Formula  Case  Functional  Remark  Core-level Lu 4d binding-energy shift (relative to Lu on Hf's site at charge -1) [eV]
m-hafnia  Lu(Hf)–Nb(Hf) pair, charge 0, atom: Lu with 7 O at 2.13 to 2.31 Å, part of the defect  HSE06 ΔSCF on r2SCAN geometries  such values missed their lab check, which had only other elements  0.33